formula; symmetry; functional; a-axis electron effective mass [m₀]; m_e* (⊥ ab) [m₀]; electron effective mass along [010] [m₀]
Ca2MnO3(PO4); Cm; r2SCAN+U; 1.6; 9.3; 9.5